First-principles data

Within PBEsol, the band of the Si-H stretch of SiH bonded to three Si (one mode per cell) at the reacting site before the step SiH3CH3(g) → SiH2CH3* + H* (at two bonded surface atoms (bare Si and bare Si)) on otherwise H-passivated (110) surface of Si (1.3 nm² cell) (remark: not checked against measurements) is found to have an IR intensity per cell with the field normal to the surface of 6.0 km/mol.